Simulation summary

SnSi11 in Cm was studied in RPBE (remark: doubtful: the gap is so narrow that the bands may be inverted), where its average electron effective mass equals 0.29 m₀.
NbW2MoSe8 in P-6m2 (on the lattice of NbW2MoS8) was studied in r2SCAN, where its calculated band gap E_g equals 0.00 eV.
Within PBEsol, Sn4C9Si3 in P3m1 is found to have an average volume per atom of 12.9 Å³ per atom.
Within optB88-vdW, orthorhombic C4CoSc3 in Immm is found to have a density of states within about 0.2 eV of the Fermi energy of 0.374 states/eV per atom.
cubic CdS in F-43m (+1.5% equibiaxial strain in (111), other strain components zero) was studied in PBE (remark: doubtful), where its average high-frequency dielectric constant equals 6.325 and its static refractive index n(0) averaged over directions equals 2.515. As measured, unstrained CdS (hawleyite, F-43m) has a refractive index of 2.5 (at 589 nm). As measured, unstrained CdS (zincblende, F-43m) has an electronic permittivity of 5.27.
Within LDA, monoclinic ordered PdNiGe0.5Si1.5 in Pm (remark: doubtful: it includes the strain energy of another functional's geometry) is found to have an E_form of -0.52 eV per atom.
Within optB88-vdW, trigonal Se2TaTe2W in P3m1 is found to have an average volume per atom of 24.9 Å³ per atom.
orthorhombic perovskite KNbO3 (+2.25% [100]/[010] shear strain) was studied in PBE, where its strain energy per atom equals 1.797 meV atom⁻¹ and its shearing stress equals 1.909 GPa.
Within GW (G0W0 from PBE), zinc-blende CdTe (+3% equibiaxial strain in (111), other strain components zero) is found to have a calculated lowest direct bandgap of 1.097 eV. In the lab, unstrained CdTe (cubic, F-43m) shows a band gap of 1.45 eV.
A sheet of InI was studied in LDA, where its ionisation energy equals 4.82 eV.
Within PBE, trigonal AsGaIn2P2 in P3m1 is found to have an average volume per atom of 25.8 Å³ per atom.
Within LDA, tetragonal ordered SnSr0.5Ca0.5Nb2O6 in I4/mmm is found to have a calculated band gap E_g of 0.00 eV.